First-principles data

Q: What does PET-OMat-S (machine-learned potential) give for the titanium niobium nitride TiNb₂N₃ in I4/mmm, #139 (uniaxially strained by +1% along [110])?
A: The energy relative to the unstrained cell is 1.799 meV/atom and the uniaxial stress, positive in tension is 5.210 GPa.

Task: estimate the PET-OMAD-S (machine-learned potential) result for the tin germanide SnGe in I-4m2, #119 (uniaxially strained by +1.2% along [110]).
Answer: energy relative to the unstrained cell 0.717 meV/atom and uniaxial stress, positive in tension 0.846 GPa

Task: estimate the PET-OMAD-S (machine-learned potential) result for alpha-Si3N4 in P31c (-1% uniaxial strain along [11-20]).
Answer: energy relative to the unstrained cell 1.031 meV/atom and uniaxial stress, positive in tension -3.166 GPa

Q: What does vdW-DF-cx give for Sb₂SeTe₂ in R3m, #160 (uniaxial [11-20] strain of +2%, laterally clamped)?
A: The energy relative to the unstrained cell is 3.218 meV/atom and the uniaxial stress, positive in tension is 1.598 GPa.

Task: estimate the r2SCAN+D3(BJ) result for In₃GaSe₃S in P3m1, #156 (sheared by +4.5% between the [1-100] and [0001] axes).
Answer: energy relative to the unstrained cell 1.521 meV/atom and shear stress 0.344 GPa

Q: What does PET-MAD-S 1.6 (machine-learned potential) give for gamma-copper monobromide (uniaxial [110] strain of +1.6%, laterally clamped)?
A: The energy relative to the unstrained cell is 1.275 meV/atom and the uniaxial stress, positive in tension is 1.129 GPa.

Task: estimate the PET-OMat-S (machine-learned potential) result for the chromium molybdenum nitride CrMoN₂ in P-3m1, #164 (uniaxially strained by +2.25% along [1-100]).
Answer: energy relative to the unstrained cell 4.188 meV/atom and uniaxial stress, positive in tension 6.239 GPa

Q: What does PET-OMat-S (machine-learned potential) give for the manganese zinc sulfide MnZnS₂ in Cm, #8 ((001)-plane biaxial strain: -0.75%)?
A: The energy relative to the unstrained cell is 0.863 meV/atom and the mean in-plane stress, positive in tension is -0.895 GPa.